rev-vdW-DF2 gives the reaction cyclo[C(CCH2)CCHCHCH]* → cyclo[C(C)CCHCHCH]* + CH2* on Ni/Si-terminated NiSi(111) (remark: this method missed its lab check; the barrier may be too low, as DFT didn't follow the whole path) a transition-state energy relative to the adsorbed reactant of 1.54 eV.
optB88-vdW//rev-vdW-DF2 predicts that H elimination from adsorbed cyclo[C(CHCH3)CCCHCH] to adsorbed cyclo[C(CHCH2)CCCHCH] plus adsorbed H on the Si-terminated NiSi2(111) surface (remark: the same calculation in rev-vdW-DF2 missed its lab check) has a transition-state energy relative to the adsorbed reactant of 1.06 eV.
rev-vdW-DF2 predicts that the decomposition of surface-bound SiF3CH3 to surface-bound SiF2CH3 and fluorine adatom on Mo(110) (remark: this method missed its lab check; DFT didn't follow the whole path) has a transition-state energy relative to the adsorbed reactant of 0.31 eV and a transition-state level on the energy profile, with the gas-phase reactant as zero of -0.01 eV.
r2SCAN+rVV10//rev-vdW-DF2 gives the decomposition of adsorbed Si(CH3)(OC(CH3)(CHC(CH3)(O))) to adsorbed SiOC(CH3)(CHC(CH3)(O)) and adsorbed CH3 on Ru(0001) (remark: the same calculation in rev-vdW-DF2 missed its lab check) a transition-state energy relative to the adsorbed reactant of 1.44 eV.
optB88-vdW//rev-vdW-DF2 gives isomerization of the cyclic adsorbate cyclo[C(O)CCHCHCH]* to ring-opened CHCHCHCCO* on Cu(111) (remark: the same calculation in rev-vdW-DF2 missed its lab check) a transition-state energy relative to the adsorbed reactant of 1.41 eV.
r2SCAN+rVV10//rev-vdW-DF2 predicts that Ni(CH3N(CH2)CH2CH2N(CH3)CH3)Cl2* → NiCl2* + CH3N(CH2)CH2CH2N(CH3)CH3* on the Al/Ni-terminated NiAl(110) surface (remark: the same calculation in rev-vdW-DF2 missed its lab check; the barrier may be far too high, as the path may not begin at the reactant's lowest pose) has a transition-state energy relative to the adsorbed reactant of 0.70 eV.
r2SCAN+rVV10//rev-vdW-DF2 gives the surface step SiH3OC(CF3)(CHC(CF3)(O))* → SiH2OC(CF3)(CHC(CF3)(O))* + H* on the Ir(111) surface (remark: the same calculation in rev-vdW-DF2 missed its lab check; the path may rise further; it probably has a faster way to split; only an estimate, as no saddle converged) a transition-state energy relative to the adsorbed reactant of 0.06 eV and a transition-state level on the energy profile, with the gas-phase reactant as zero of -0.28 eV.
RPBE//rev-vdW-DF2 gives H2O(ads) → OH(ads) + H(ads) on Rh(111) at an O precoverage of 11.9 nm⁻² (slab cell with a surface area of 1.01 nm²) a transition-state energy relative to the adsorbed reactant of 1.64 eV, a reverse activation barrier from the separately adsorbed products of 0.20 eV, a transition-state level on the energy profile, with the gas-phase reactant as zero of 1.43 eV and an E_TS(covered) − E_TS(clean), both relative to the gas phase of 0.50 eV.
optB88-vdW//rev-vdW-DF2 gives the reaction Ti(N(CH3)2)2Cp(NH)* → Ti(HN(CH3)2)(N(CH3)2)CpN* on N/Ti-terminated TiN(100) (remark: the same calculation in rev-vdW-DF2 missed its lab check; a much lower path may exist) a transition-state energy relative to the adsorbed reactant of 2.11 eV.
rev-vdW-DF2 predicts that SiF3N(CH3)2(ads) → N(CH3)2(ads) + SiF3(ads) on Si-terminated t-MoSi2(112) (remark: this method missed its lab check) has a transition-state energy relative to the adsorbed reactant of 0.62 eV and a transition-state level on the energy profile, with the gas-phase reactant as zero of -0.21 eV.
rev-vdW-DF2 predicts that the reaction cyclo[CCCHCHCHCH]* → CHCHCHCHCC* on Mo/N-terminated β-Mo2N(001) (remark: this method missed its lab check) has a transition-state energy relative to the adsorbed reactant of 1.39 eV.
optB88-vdW//rev-vdW-DF2 predicts that the dissociation of adsorbed Rh(CH2CHCH2) into adsorbed Rh and adsorbed CH2CHCH2 on the mixed Al/Rh-terminated RhAl(110) surface (remark: the same calculation in rev-vdW-DF2 missed its lab check; DFT didn't follow the whole path) has a transition-state energy relative to the adsorbed reactant of 1.02 eV.
optB88-vdW//rev-vdW-DF2 gives the reaction Ti(CH3NCH2)(N(CH3)2)Cl2* → Ti(N(CH3)2)Cl2* + CH3NCH2* on Al-terminated Al3Ti(110) (remark: the same calculation in rev-vdW-DF2 missed its lab check) a transition-state energy relative to the adsorbed reactant of 0.39 eV.
optB88-vdW//rev-vdW-DF2 gives the reaction Ta(N(CH3)2)(NH3)* → Ta(N(CH3)2)(NH2)* + H* on N-terminated ε-TaN(10-11) (remark: the same calculation in rev-vdW-DF2 missed its lab check) a transition-state energy relative to the adsorbed reactant of 0.79 eV.
optB88-vdW//rev-vdW-DF2 predicts that the reaction ring-C6* → chain-C6* on Si-terminated tetragonal WSi2(112) (chain-C6: a chain of bare carbon atoms, ring-C6: a ring of bare carbon atoms) (remark: the same calculation in rev-vdW-DF2 missed its lab check; the surface itself rearranges; a pose that displaces a surface atom is lower) has a transition-state energy relative to the adsorbed reactant of 1.15 eV.